Formula, Space group, Method, Volume [Å³ per atom]
monoclinic Cu5V, No. 10, MACE-MPA-0 (machine-learned potential), 12.5
tetragonal NiPtCo3Fe5, No. 99, PBEsol, 11.5
Sr2Cu2Zn, C2/m, PBEsol, 23.5
MnRu2Al5, I4/mmm, PET-OMat-S (machine-learned potential), 13.8
tetragonal BiIn2LiSe2, No. 119, r2SCAN, 30.1
rhombohedral CuRb5Sb2, No. 166, HSE06, 40.7
tetragonal PtNiTl4Br8, No. 139, r2SCAN, 34.4
tetragonal NbSrNO2, No. 108, HSE06, 13.3